Computed values

amorphous In-Ga-Zn-O (In:Ga:Zn = 10:1:1), In atom (bonded to 6 O; 3.91 Å from the defect) at an O vacancy (charge +2; the missing O was bonded to 2 In and 1 Ga; nearest metals In at 2.0 Å, In at 2.2 Å, Ga at 2.3 Å, In at 3.6 Å and Zn at 3.8 Å) by HSE06 on r²SCAN geometries (remark: such values missed their lab check, which had only other elements; a learned potential made the glass; includes a lasting rearrangement of the glass) => quadrupole coupling C_Q of ¹¹⁵In -351 MHz